Computed values

[r2SCAN + one-dimensional multiphonon theory with HSE06 coupling] monoclinic InGaZnO4 (space group P2/m), H_i-V_Ga, ordered-cation model, N↑ − N↓ equivalent to 1 μB at q = +1 and 0 μB at q = 0 (remark: one charge is never the lowest (negative U); the spin is unsure; from an extrapolated curve; other routes probably dominate; such values missed their lab check badly, and real capture can be far faster): direct multiphonon capture cross-section at 300 K (electron capture at charge +1) = 5.7e-18 cm²